Q: What does r²SCAN+rVV10 give for a neutral Ga antisite on the Cr site in Cr4GaNiS8 [I-4m2, #119] (28 atoms/cell)?
A: The net spin magnetisation per cell is 23 μB and the max. atomic spin moment m_s is 2.861 μB.

Q: What does MS1 give for the (001) NbNi2 surface [I4/mmm, #139] (11.7 Å thick film) (remark: doubtful: the average over energy may be far from the value at the Fermi level itself, and can even change the other way)?
A: The electronic density of states near the Fermi level (within about 0.2 eV) is 0.717 states/eV per atom.

Task: estimate the WC result for the (101) surface of Zn2GeTe4 [I-42m] (21.3 Å film).
Answer: computed minimum vertical band gap 0.914 eV

Task: estimate the r²SCAN result for ordered Rb0.6Li0.4I [Immm, #71].
Answer: average electron effective mass 0.32 m_0

Task: estimate the r²SCAN result for Y6NiSi2 [P-62m].
Answer: a 7.814 angstrom, c 4.221 angstrom, mass per unit volume 4.823 g/cm^3, average nearest-neighbor distance 3.001 angstrom and average bond length from Si to its 9 closest atoms 3.104 angstrom

Task: estimate the HSE06 result for N2OZr2 [C2/m, #12].
Answer: average volume per atom 14.0 Å3/atom

Q: What does HSEsol give for a Pt-for-In substitution in InPd3 [Pm-3m, #221] (dopant: Pt, 12.5%)?
A: The electronic density of states near the Fermi level (within about 0.4 eV) is 0.495 states/eV per atom.

Task: estimate the HSE06 result for a slab cut parallel to the (110) plane of Pt5Rh4 (~12 Å thick ({100} of the parent cubic lattice), outermost Pt replaced by Ir).
Answer: E_vac − E_F 5.69 eV

Task: estimate the HISS result for the (11-20) AlGa2Ni4Y surface [R-3m, #166] (8.0 Å thick film) (remark: doubtful: it includes the strain energy of another functional's geometry).
Answer: surface energy σ 1.68 J/m^2

Q: What does AM05 give for the (010) surface of Y3GeTe2 [C2/m] (19.0 Å film) (remark: doubtful: it includes the strain energy of another functional's geometry)?
A: The surface energy σ is 1.37 J/m^2.

Task: estimate the r²SCAN result for a neutral O interstitial defect in Ag5CuSc6 [Immm, #71] (24 atoms/cell).
Answer: maximum host-atom displacement Δr_max 0.683 angstrom

Task: estimate the r²SCAN result for the (001) surface of BaIrP [Cmce] (11.5 Å film).
Answer: E_vac − E_F 3.85 eV

Task: estimate the HISS+SOC result for Ag5Sn [R32, #155].
Answer: electronic density of states near the Fermi level (within about 0.4 eV) 0.234 states/eV per atom

Task: estimate the r²SCAN result for MoV3 [Cmcm, #63].
Answer: electronic density of states near the Fermi level (within about 0.2 eV) 1.293 states/eV per atom

Task: estimate the HISS result for Cl3RbSr [Pnma, #62].
Answer: computed minimum vertical band gap 7.360 eV

Task: estimate the GGA-PBEsol result for the (110) Bi4Rh surface [P4/nbm, #125] (13.3 Å thick film) (remark: doubtful).
Answer: electronic density of states near the Fermi level (within about 0.2 eV) 0.479 states/eV per atom

Task: estimate the r²SCAN result for a neutral Pd antisite on the Cu site in CuHf4Pd [Cmmm, #65] (36 atoms/cell).
Answer: average outward relaxation of the first-neighbor shell around the defect 0.012 angstrom and maximum host-atom displacement Δr_max 0.028 angstrom

Q: What does HSE06 give for the (11-20) Co4Pd surface [R-3m, #166] (8.9 Å thick film) (remark: doubtful: the cells may be in different spin or electronic states, so their differences needn't come from the stated change)?
A: The net spin moment is 1.66 μB/atom.

Task: estimate the r²SCAN result for BaBi4CaMg4 [Cmmm, #65].
Answer: average volume per atom 31.2 Å3/atom

Task: estimate the r²SCAN result for the (111) BCo6Sn2 surface [Fm-3m, #225] (8.6 Å thick film) (remark: doubtful).
Answer: surface energy σ 1.32 J/m^2

Task: estimate the HSE06 result for the (10-10) surface of Y3Au5 [P-62m] (6.3 Å film) (remark: doubtful: it includes the strain energy of another functional's geometry).
Answer: surface energy σ 1.23 J/m^2

Task: estimate the vdW-DF-cx result for TaVN [P3m1].
Answer: electronic density of states near the Fermi level (within about 0.4 eV) 0.531 states/eV per atom

Q: What does BLYP give for a neutral N vacancy in Bi3Ca9N2 [P-3m1, #164] (28 atoms/cell)?
A: The electronic density of states near the Fermi level (within about 0.4 eV) is 0.544 states/eV per atom.

Q: What does GGA-PBEsol give for a Ti-for-Ni substitution in L12 MnNi3 [Pm-3m, #221] (substituted fraction x = 1/24)?
A: The electronic density of states near the Fermi level (within about 0.4 eV) is 1.029 states/eV per atom, the electron spin polarization in an energy window around E_F is 14.56 %, the net spin magnetisation per cell is 35.67 μB and the max. atomic spin moment m_s is 3.102 μB.